DFT results

| formula | symmetry | functional | remark | result | experimental value |
|---|---|---|---|---|---|
| Ti5Co8Cu2In5 | I4/m, No. 87 | DFT-r2SCAN | the magnetic order is undecided | site magnetic moment (max.) 1.44 Bohr magnetons; magnetic polarization J 0.00 T; absolute value of the spin polarization at EF 0.00 %; ferromagnetic stabilization energy relative to the lowest competing magnetic order -4 meV per magnetic atom | - |
| Fe2Ni2Ir | C2/m, No. 12 | DFT-r2SCAN | - | site magnetic moment (max.) 3.12 Bohr magnetons; magnetic polarization J 1.59 T; absolute value of the spin polarization at EF 40 %; ferromagnetic stabilization energy relative to the lowest competing magnetic order 33 meV per magnetic atom | - |
| GeVO3 | R-3, No. 148 | r2SCAN+U | - | site magnetic moment (max.) 2.17 Bohr magnetons; magnetic polarization J 0.00 T; ferromagnetic stabilization energy relative to the lowest competing magnetic order -224 meV per magnetic atom | - |
| Mn2Pd3S6 | R-3m, No. 166 | DFT-r2SCAN | - | site magnetic moment (max.) 3.85 Bohr magnetons; magnetic polarization J 0.40 T; absolute value of the spin polarization at EF 100 %; ferromagnetic stabilization energy relative to the lowest competing magnetic order 135 meV per magnetic atom | - |
| CuCr2O6 | P4_2/mnm, No. 136 | r2SCAN+U+rVV10 | - | site magnetic moment (max.) 1.51 Bohr magnetons; magnetic polarization J 0.14 T; absolute value of the spin polarization at EF 100 %; ferromagnetic stabilization energy relative to the lowest competing magnetic order -82 meV per magnetic atom | - |
| Fe6O11H4 | C2, No. 5 | r2SCAN+U+rVV10 | - | site magnetic moment (max.) 3.97 Bohr magnetons; magnetic polarization J 0.00 T; ferromagnetic stabilization energy relative to the lowest competing magnetic order -216 meV per magnetic atom | - |
| FePd7 | I4/mmm, No. 139 | DFT-r2SCAN | - | site magnetic moment (max.) 3.58 Bohr magnetons; magnetic polarization J 0.57 T; absolute value of the spin polarization at EF 59 %; ferromagnetic stabilization energy relative to the lowest competing magnetic order 47 meV per magnetic atom | - |
| Gd | Fm-3m | DFT-r2SCAN | - | site magnetic moment (max.) 7.64 Bohr magnetons; magnetic polarization J 0.00 T; absolute value of the spin polarization at EF 0.00 %; ferromagnetic stabilization energy relative to the lowest competing magnetic order -4.3 meV per magnetic atom | Gd (P63/mmc): ordered moment = 6.44 μB (single crystal, for Gd, local 4f moment by spin density integration, below saturation at unstated measurement temperature, excludes conduction electron polarization, polarized neutron diffraction); Gd (hcp, P63/mmc): saturation magnetisation = 2.589 T |
| CuNiFeKrS4 | C2/m, No. 12 | r2SCAN+rVV10 | - | site magnetic moment (max.) 3.31 Bohr magnetons; magnetic polarization J 0.00 T; absolute value of the spin polarization at EF 0.00 %; ferromagnetic stabilization energy relative to the lowest competing magnetic order -83 meV per magnetic atom | - |
| CuMgCoO3 | P2_1/m, No. 11 | r2SCAN+U | - | site magnetic moment (max.) 2.55 Bohr magnetons; magnetic polarization J 0.00 T; ferromagnetic stabilization energy relative to the lowest competing magnetic order -54 meV per magnetic atom | - |
| HoMnPS | Cmc21 | r2SCAN+rVV10 | 4f moments left out | site magnetic moment (max.) 4.05 Bohr magnetons; magnetic polarization J 0.00 T; ferromagnetic stabilization energy relative to the lowest competing magnetic order -129 meV per magnetic atom | - |
| IrTaNbO7 | R3m | r2SCAN+rVV10 | the magnetic order is undecided | site magnetic moment (max.) 0.42 Bohr magnetons; magnetic polarization J 0.08 T; absolute value of the spin polarization at EF 100 %; ferromagnetic stabilization energy relative to the lowest competing magnetic order 2 meV per magnetic atom | - |
| Sr4CuO5 | R-3m, No. 166 | DFT-r2SCAN | the magnetic order is undecided | site magnetic moment (max.) 0.50 Bohr magnetons; magnetic polarization J 0.00 T; ferromagnetic stabilization energy relative to the lowest competing magnetic order 0.0 meV per magnetic atom | - |
| Ti2VFe3Ge3 | Pnma | DFT-r2SCAN | the magnetic order is undecided | site magnetic moment (max.) 2.47 Bohr magnetons; magnetic polarization J 0.00 T; absolute value of the spin polarization at EF 0.00 %; ferromagnetic stabilization energy relative to the lowest competing magnetic order -1 meV per magnetic atom | - |
| Ti6Mn6Fe3Ga2Si | P-3m1, No. 164 | DFT-r2SCAN | the magnetic order is undecided | site magnetic moment (max.) 2.57 Bohr magnetons; magnetic polarization J 0.28 T; absolute value of the spin polarization at EF 1 % | - |
| La2Cr2O5 | P4_2/m, No. 84 | r2SCAN+U | - | site magnetic moment (max.) 2.84 Bohr magnetons; magnetic polarization J 0.00 T; ferromagnetic stabilization energy relative to the lowest competing magnetic order -201 meV per magnetic atom | - |
| Co3Zn | Pm-3m, No. 221 | DFT-r2SCAN | - | site magnetic moment (max.) 1.87 Bohr magnetons; magnetic polarization J 1.34 T; absolute value of the spin polarization at EF 67 %; ferromagnetic stabilization energy relative to the lowest competing magnetic order 107 meV per magnetic atom | - |
| YV6W | P4/nmm, No. 129 | DFT-r2SCAN | - | site magnetic moment (max.) 1.83 Bohr magnetons; magnetic polarization J 0.00 T; absolute value of the spin polarization at EF 0.00 %; ferromagnetic stabilization energy relative to the lowest competing magnetic order -74 meV per magnetic atom | - |
| Ni8Pt | P-3m1, No. 164 | DFT-r2SCAN | - | site magnetic moment (max.) 0.89 Bohr magnetons; magnetic polarization J 0.72 T; absolute value of the spin polarization at EF 73 %; ferromagnetic stabilization energy relative to the lowest competing magnetic order 6 meV per magnetic atom | - |
| WMo2N6 | P1, No. 1 | DFT-r2SCAN | - | site magnetic moment (max.) 0.54 Bohr magnetons; magnetic polarization J 0.00 T; absolute value of the spin polarization at EF 0.00 % | - |
| NiCuAg3 | Pbcm | DFT-r2SCAN | the magnetic order is undecided | site magnetic moment (max.) 0.79 Bohr magnetons; magnetic polarization J 0.10 T; absolute value of the spin polarization at EF 43 %; ferromagnetic stabilization energy relative to the lowest competing magnetic order 1 meV per magnetic atom | - |
| MnFe2NiAl2 | Amm2 | DFT-PBEsol | - | site magnetic moment (max.) 1.29 Bohr magnetons; magnetic polarization J 0.63 T; absolute value of the spin polarization at EF 61 %; ferromagnetic stabilization energy relative to the lowest competing magnetic order 10 meV per magnetic atom | - |
| NiMnTi2N4 | Pmm2, No. 25 | DFT-r2SCAN | - | site magnetic moment (max.) 3.00 Bohr magnetons; magnetic polarization J 0.00 T; absolute value of the spin polarization at EF 0.00 %; ferromagnetic stabilization energy relative to the lowest competing magnetic order -33 meV per magnetic atom | - |
| MnIr3 | R-3m, No. 166 | DFT-r2SCAN | - | site magnetic moment (max.) 3.44 Bohr magnetons; magnetic polarization J 0.00 T; absolute value of the spin polarization at EF 0.00 %; ferromagnetic stabilization energy relative to the lowest competing magnetic order -261 meV per magnetic atom | - |